Simulation summary

With LDA, we obtain for Heusler MnCo2Si (space group Fm-3m) ((111) biaxial strain, ε = +1%) a largest local magnetic moment (spin contribution) of 2.859 Bohr magnetons, an elastic strain energy of 3.392 meV/atom and an average of the two in-plane principal stresses (tension taken as positive) of 5.175 GPa. When unstrained MnCo2Si (Heusler, Fm-3m) is measured, the ordered moment is 3.57 μB (for Mn).
Calculations on Fr2CuCl5 (space group P4/mmm) (+0.75% biaxial strain in the (001) plane) with HSE06 (remark: doubtful: the k-mesh, or the interpolation on it, may be too coarse) yield a largest local magnetic moment (spin contribution) of 0.660 Bohr magnetons.